Calculated properties

Crystal, Space group, Case, Method, Result
Zn2SeTe, P-6m2, -, r2SCAN, electronic DOS in a window of about ±0.2 eV centered on the Fermi energy 0.185 states/eV per atom; average Fermi velocity 4.884 10⁵ m/s
Mn6ZnGeC2, "P4/mmm, no. 123", uniaxial [001] strain of +0.5%, AM05, electronic DOS in a window of about ±0.2 eV centered on the Fermi energy 0.769 states/eV per atom; spin polarization around the Fermi energy -31.49 %; maximum atom-resolved spin moment 1.804 Bohr magnetons